Computed values

Formula, Case, Method, Remark, Result
N on O's site with added F near the interface of amorphous SiO2 on amorphous InGaZnO4, 6.5 Å into the amorphous InGaZnO4 from interface 1, DFT-r2SCAN, one site in one model; one charge is only metastable; the glass itself may hold the carrier; includes a wider rearrangement of the stack; its depth differs with its charge; the same calculation in HSE06 missed its lab check, "E(+1/0) − E_V, with E_V of amorphous InGaZnO4 1.80 eV"
interstitial O near the interface of amorphous Al2O3 on amorphous InGaZnO4, "6.0 Å into the amorphous InGaZnO4 from interface 2, bonded to 2 O at charge +2, bonded to 1 Ga + 3 In + 1 Zn at charge -2", DFT-r2SCAN, one site in one model; a metastable level in HSE06; the glass itself may hold the carrier; includes a wider rearrangement of the stack; not converged with the cell's size; the same calculation in HSE06 missed its lab check, "E(+2/+1) − E_V, with E_V of amorphous InGaZnO4 0.23 eV; E(-1/-2) − E_V, with E_V of amorphous InGaZnO4 0.51 eV"